Calculated properties

According to r²SCAN, Zr₄WMo₃B₄N₄ [Pmm2, no. 25] has a magnetic moment per atom of 0.00 μ_B/atom.
According to BEEF-vdW, Ta₃B [Pmmn, no. 59] (compare: mixture) has a BEEF-vdW formation energy of -0.412 eV per atom, a BEEF-vdW ensemble standard deviation of the formation energy of 0.064 eV per atom, an uncertainty in the energy above the competing-phase mixture of 14 meV per atom and a fraction of the ensemble in which it is lower in energy than the mixture of competing phases of 13 %.
At the r²SCAN level, the (211) facet of HfPt₆In [Fm-3m, no. 225] shows a γ_surf of 2.07 J/m^2.
At the r²SCAN+rVV10 level, YMoSbO7 [P-1] shows a formation energy per atom of -2.39 eV per atom.
According to r²SCAN+rVV10, the (10-1) surface of AsS2 [P21] has a valence band maximum below the vacuum level of 5.71 eV.
At the r²SCAN+U level, BaPbCr₂O₅ [P4/mmm, no. 123] shows a largest atomic magnetic moment of 2.29 μ_B, a μ_0M of 0.00 T, a magnitude of the spin polarization at the Fermi level of 0.00 % and a min(E_non-FM) − E_FM of -55 meV per magnetic atom.
At the r²SCAN level, the (001) facet of CaRu₂Ge₂ [I4/mmm, no. 139] shows a workfunction of 2.51 eV.
At the r²SCAN level, KLaAg₆Sc₃NbO₁₂ [P312, no. 149] shows a computed energy gap of 2.07 eV.
According to r²SCAN+U+rVV10, FeSn(SeO3)2 [P63/mmc] has a density ρ of 4.23 g cm⁻³ and a decomposition energy (negative if stable) of 295 meV per atom.
At the r²SCAN+rVV10 level, Ag₃RuCl₆ [P-1, no. 2] shows a formation energy per atom of -0.68 eV per atom.
According to HSE06, CrRh₃O₆ [P2₁/c, no. 14] has a computed energy gap of 2.66 eV.
According to r²SCANh, Li₇P₃S₁₁ [P-1, no. 2] has a computed energy gap of 3.68 eV.
According to r²SCAN+rVV10, ZnGaSnSb3 [P2] (no spin) has a computed energy gap of 0.00 eV.
According to r²SCAN, Ga₂B₃ [Cmmm, no. 65] has an atomic volume of 12.9 Å³/atom.
According to r²SCAN+rVV10, AgMoPO4F2 [P-1] has an atomic volume of 14.7 Å³/atom.
At the r²SCAN level, the (10-12) surface of hexagonal MnNiGe [P63/mmc] shows a γ_surf of 1.18 J/m^2.
According to PBEsol, the (0001) facet of TiCrGe [P-62m, no. 189] has a γ_surf of 2.34 J/m^2.
According to r²SCAN, K2NiF4-type Ca2SiO4 [I4/mmm] has a density ρ of 3.86 g cm⁻³, a decomposition energy (negative if stable) of 153 meV per atom and a cohesive energy of 6.06 eV per atom. As measured, Ca2SiO4 (orthorhombic) has a density of 2.97 g/cm³ (second of two orthorhombic forms listed).
At the r²SCAN+rVV10 level, Ge₃Se₄ [P-3, no. 147] shows a density ρ of 4.77 g cm⁻³, a decomposition energy (negative if stable) of 7 meV per atom and a cohesive energy of 3.54 eV per atom.
According to r²SCAN, Ni₉N [P4/mmm, no. 123] has an atomic volume of 10.3 Å³/atom.
According to r²SCAN, Ir₂AsO₅ [Pnma, no. 62] has a largest atomic magnetic moment of 0.20 μ_B, a μ_0M of 0.00 T, a magnitude of the spin polarization at the Fermi level of 0.00 % and a min(E_non-FM) − E_FM of -5 meV per magnetic atom.
At the r²SCAN level, Mn₂Ti₅N₈ [I4/mmm, no. 139] shows a largest atomic magnetic moment of 3.22 μ_B, a μ_0M of 0.56 T, a magnitude of the spin polarization at the Fermi level of 8 % and a min(E_non-FM) − E_FM of 41 meV per magnetic atom.
At the r²SCAN level, Mo25Ge2Si8 [C2/c] (no spin) shows an atomic volume of 14.6 Å³/atom.
According to r²SCAN, Co₁₈Ni₈Sn [Im-3m, no. 229] has a magnetic moment per atom of 1.48 μ_B/atom.
According to r²SCAN, TlAuS₂ [Cmcm, no. 63] has a magnetic moment per atom of 0.00 μ_B/atom.
According to r²SCAN, Mn₂RuP [P4/mmm, no. 123] has an elastic shear modulus of 60 GPa and a Young's modulus E of 160 GPa.
At the r²SCAN level, the (10-1) facet of Cd₇Cr₂₂S₄₀ [C2, no. 5] (remark: may be polar) shows a γ_surf of 0.74 J/m^2.
According to r²SCAN, TaB6 [P3m1] has a formation energy per atom of -0.23 eV per atom.
At the r²SCAN+rVV10 level, Sn2MoO7 [P21/c] shows a formation energy per atom of -1.98 eV per atom.
At the r²SCAN+U level, BaCr2RuO6 [P2/m] shows a formation energy per atom of -2.21 eV per atom.
At the r²SCAN level, Ba₃GaTiN₄ [Pnna, no. 52] shows a magnetic moment per atom of 0.00 μ_B/atom.
According to r²SCAN, ScRuMoO₆ [P-42₁m, no. 113] (remark: the magnetic order is undecided) has a magnetic moment per atom of 0.05 μ_B/atom.